First-principles data

Task: estimate the r2SCAN+rVV10 result for Rb2YPuSe4 in P2/m.
Answer: me* along b 3.7 m₀

Task: estimate the r2SCAN+rVV10 result for C2H4N6O4 in P-1.
Answer: effective mass of electrons at an angle of 4° to the crystallographic b axis 3.8 m₀ and electron mass 10° off the ab-plane normal 36 m₀